DFT results

Q: What does r²SCAN with semicore states give for an O atom (bonded to 2 In, 1 Ga and 1 Zn at 1.86 to 2.29 Å) in amorphous-phase InGaZnO<sub>4</sub> (melt-quench model no. 1, without defects) (remark: such values missed their lab check; a learned potential made the glass)?
A: The oxygen-17 quadrupolar coupling C_Q is -2.15 MHz.